{"compound": "amorphous SiO2 with 4.1 OH per nm²", "system": "C atom (in C8H20HfO4; bonded to 3 H and C; C-C 1.52 Å; one of 3 alike) of reacted Hf(OEt)4 (split into C6H15HfO3 (on O) and C2H5O (on Si)), coverage 0.34 per nm²", "method": "r2SCAN ΔSCF on r2SCAN+rVV10 geometries", "remark": "its lab check passed, but had no case like this; one small patch, and a learned potential made the glass; the surface is metastable, as it has a lower form; other products may be lower", "C 1s core-level binding energy (CLBE, from the surface's pre-adsorption vacuum level, aligned to one measured peak) [eV]": 289.68}
{"compound": "Cl/Si(100)-(2×1) (1 ML, one Cl per dimer atom)", "system": "C atom (in CH3; bonded to 3 H, and to Si of the surface) of reacted HfCp2Me2 (split into C11H13ClHf (with Cl from the slab, with no bond to the surface) and CH3 (on Si)), coverage 0.85 per nm²", "method": "r2SCAN ΔSCF on r2SCAN+rVV10 geometries", "remark": "its lab check passed, but had no case like this; other products may be lower", "C 1s core-level binding energy (CLBE, from the surface's pre-adsorption vacuum level, aligned to one measured peak) [eV]": 289.05}